With r2SCAN, we obtain for Ir$_{5}$Pt (Cmmm) a mean atomic volume of 14 Å3/atom. With PBEsol, we obtain for monoclinic Sr₄AsBr₅ (#12) a formation energy from the elements of -2.0 eV/atom.